Simulation summary

We ran LAK + Landauer transport on the Σ9 (114)[1-10] symmetric tilt grain boundary in CsCl-type RhAl (remark: the same calculation in r2SCAN missed its lab check on pure metals' clean boundaries) and found that its area-specific resistance is 3.81 fΩ m², its average electron reflection coefficient is 62.4 % and its Landauer conductance per unit area is 0.1640 ×10¹⁵ S/m².
We ran r2SCAN + Landauer transport on the Σ19 (32-50) twin boundary in WC-type WC (remark: this method missed its lab check on pure metals' clean boundaries) and found that its area-specific resistance is 10.6 fΩ m², its average electron reflection coefficient is 74.1 % and its Landauer conductance per unit area is 0.06974 ×10¹⁵ S/m².
When the Σ41 (443)[1-10] symmetric tilt grain boundary in CsCl-type IrAl is calculated with PBEsol+SOC + Landauer transport (remark: the same calculation in r2SCAN missed its lab check on pure metals' clean boundaries; may depend on the cell's size; may not be converged), the area-specific resistance is 9.13 fΩ m², the average electron reflection coefficient is 73.7 % and the Landauer conductance per unit area is 0.08076 ×10¹⁵ S/m².
When the NiAl(110)/C/NiAl(110) sandwich (CsCl-type NiAl, 3.4 C atoms per nm²) (listed from the bottom up, close-packed rows parallel) is calculated with r2SCAN + Landauer transport (remark: this method missed its lab check on sharp joins of pure metals; an idealized interface), the area-specific resistance is 0.331 fΩ m², the average electron reflection coefficient is 25.3 % and the Landauer conductance per unit area is 0.7664 ×10¹⁵ S/m².